compound  symmetry  case  functional  remark  defect formation energy [eV]
ZrRhZnIn  F-43m  neutral Zn-on-In antisite, 32-atom cell, from the pure elements  r2SCAN  -  0.39
alpha-Y₂NCl₃  -  neutral point defect V(Cl) (8-fold site), 24-atom cell, from the pure elements  PBEsol  doubtful  4.24
Zr-Ag-Zn compound Zr₃AgZn₂  P4/mmm  neutral point defect V(Zn), 24-atom cell, from the pure elements  r2SCAN  -  1.89
Ga₂AlPAs₂  P3m1  neutral point defect V(Al) (next to 1 As and 3 P), 48-atom cell, from the pure elements  PET-OMat-S (machine-learned potential)  -  4.15
zirconium niobium telluride (ZrNbTe₄)  P3̄m1  neutral point defect V(Zr), 24-atom cell, from the pure elements  r²SCAN+D3(BJ)  -  5.00
Hf₄Ti₂CN₅  P1  neutral point defect C(N) (site 3 of 5), 24-atom cell, from the pure elements  PBEsol  -  1.57
Ti3Ga2N  P4132  neutral N vacancy, 24-atom cell, from the pure elements  r2SCAN  -  4.39
MgInBr3  Pnma  neutral Mg vacancy, 40-atom cell, from the pure elements  HSE06  doubtful: it includes the strain energy of another functional's geometry  3.45
Ga₃Al₂BAs₆  P3m1  neutral point defect Fᵢ, 48-atom cell, from the pure elements  LDA  doubtful: it includes the strain energy of another functional's geometry  -3.58
Y-Sc-Zn compound YSc₂Zn  P4mm  neutral point defect Zn(Sc) (13-fold site), 32-atom cell, from the pure elements  PBEsol  -  -0.02
Ru-Ir-Ni compound RuIr₆Ni  P4/mmm  neutral point defect Ru(Ni), 32-atom cell, from the pure elements  PBEsol  -  -0.36
titanium tungsten silicide (Ti₂WSi₂)  P4/mbm  neutral point defect V(Ti), 30-atom cell, from the pure elements  HSE06  doubtful: it includes the strain energy of another functional's geometry  3.94
Ta3WS6Se2  Imm2  neutral Se vacancy, 24-atom cell, from the pure elements  r²SCAN+D3(BJ)  -  2.25
La2GeS5  Pbam  neutral S interstitial, 32-atom cell, from the pure elements  PBEsol  -  1.22
antiperovskite Ca₃TlN  -  neutral point defect V(Ca), 40-atom cell, from the pure elements  rMS-RPBEl  doubtful: it includes the strain energy of another functional's geometry  2.52
Y8CoIn3  P63mc  neutral Co-on-In antisite, 24-atom cell, from the pure elements  PBEsol  -  1.68
UAsTe  P4/nmm  neutral point defect V(U), 24-atom cell, from the pure elements  r2SCAN  doubtful: it includes the strain energy of another functional's geometry  3.63
titanium manganese gallium carbide (TiMnGaC)  P6̄m2  neutral point defect V(Ti), 32-atom cell, from the pure elements  r²SCAN+rVV10  doubtful: it includes the strain energy of another functional's geometry  3.76
InTeI  C2/m  neutral point defect In(Te), 36-atom cell, from the pure elements  vdW-DF-cx  doubtful: it includes the strain energy of another functional's geometry  1.71
Ti3Nb2  I4/mmm  neutral Ti vacancy (next to 5 Nb and 5 Ti), 25-atom cell, Nb-rich  PET-OMAD-S (machine-learned potential)  -  1.63
tungsten molybdenum vanadium selenide (WMo₂VSe₈)  Pmm2  neutral point defect Va(Se) (next to 2 Mo and 1 V), 24-atom cell, from the pure elements  MS-PBEl  doubtful: it includes the strain energy of another functional's geometry  2.48
Al₇P₃As₄  P1  neutral point defect V(Al) (site 6 of 7), 28-atom cell, from the pure elements  AM05  doubtful: it includes the strain energy of another functional's geometry  4.27
graţianite (MnBi₂S₄)  -  neutral point defect V(Bi) (6-fold site), 28-atom cell, from the pure elements  HSE06  not the ground state; doubtful: it includes the strain energy of another functional's geometry  3.57
ytterbium cadmium germanide (YbCdGe)  P31m  neutral point defect Yb(Cd), 27-atom cell, from the pure elements  HSE06  doubtful: it includes the strain energy of another functional's geometry  0.41